Zn2SnO4 (zinc orthostannate) (space group P4122), magnesium in an interstitial position (Mg_i), with the pure elements as reservoirs by r2SCAN with HSE06 band edges (remark: a lower state may be missing; the guest may have taken a host atom's site; not checked against measurements) -> formation energy with Fermi level in mid gap -3.33 eV, most stable charge with Fermi level in mid gap 2 e
2H-aluminum nitride, substitutional carbon impurity at the aluminum site (C_Al), with the pure elements as reservoirs by HSE06 hybrid DFT (remark: not checked against measurements) -> formation energy with Fermi level in mid gap 6.91 eV, most stable charge with Fermi level in mid gap 1 e, formation energy with Fermi level at valence band top (charge +1) 4.11 eV, formation energy with Fermi level at valence band top (charge 0) 8.05 eV, formation energy with Fermi level at valence band top (charge -1) 12.08 eV
gamma-indium monoselenide, substitutional germanium impurity at the selenium site (Ge_Se), on the 3a site with 3 In neighbours at a mean 2.65 Å, with the pure elements as reservoirs by rev-vdW-DF2 with HSE06 band edges (remark: not checked against measurements) -> formation energy with Fermi level in mid gap 2.59 eV, most stable charge with Fermi level in mid gap -1 e
ferroelectric lithium tantalate, substitutional silicon impurity at the oxygen site (Si_O), with the pure elements as reservoirs by HSE06 hybrid DFT (remark: an unsure finite-size correction; not checked against measurements) -> formation energy with Fermi level in mid gap -0.32 eV, most stable charge with Fermi level in mid gap 6 e, formation energy with Fermi level at valence band top (charge +6) -16.78 eV
trigonal tellurium (space group P3121), substitutional iodine impurity (I_Te), with the pure elements as reservoirs by rev-vdW-DF2 with HSE06 band edges (remark: an unsure finite-size correction; not checked against measurements) -> formation energy with Fermi level in mid gap 0.24 eV, most stable charge with Fermi level in mid gap 1 e
tellurantimony (antimony telluride), substitutional vanadium impurity at the antimony site, with the pure elements as reservoirs by rev-vdW-DF2 with HSE06 band edges (remark: an unsure finite-size correction; not checked against measurements) -> formation energy with Fermi level in mid gap -0.17 eV, most stable charge with Fermi level in mid gap -1 e
ordered Ge0.25Si0.75 (space group P-4m2), substitutional strontium impurity at the silicon site (Sr_Si), an ordered alloy, on the 2g site with 2 Si + 2 Ge neighbours at a mean 2.38 Å, with the pure elements as reservoirs by HSE06 hybrid DFT (remark: not checked against measurements) -> formation energy with Fermi level in mid gap 3.17 eV, most stable charge with Fermi level in mid gap 0.00 e, formation energy with Fermi level at valence band top (charge +1) 2.92 eV, formation energy with Fermi level at valence band top (charge 0) 3.17 eV, formation energy with Fermi level at valence band top (charge -1) 3.80 eV, formation energy with Fermi level at valence band top (charge -2) 4.66 eV
B20 ruthenium monosilicide, substitutional antimony impurity at the silicon site (Sb_Si), with the pure elements as reservoirs by rev-vdW-DF2 with HSE06 band edges (remark: an unsure finite-size correction; not checked against measurements) -> formation energy with Fermi level in mid gap 2.41 eV, most stable charge with Fermi level in mid gap 1 e